Computed values

Compound  Symmetry  Case  Method  Remark  Result
cubic Sr2PbSnO6  Fm-3m  -  SevenNet-0 (machine-learned potential)  without LO-TO splitting  highest zone-center phonon 744 cm-1
monoclinic SnPtS4  P2/m  +2% biaxial (100) strain at constant perpendicular cell length  GW (G0W0 from PBE)  -  theoretical smallest direct gap 1.800 eV
SrLuGaO4  I4mm  -  GGA-PBE  -  formation energy -2.65 eV/atom
trigonal HfSi5C6  P3m1  -  GFN1-xTB (tight binding)  -  volume 12.1 Å³/atom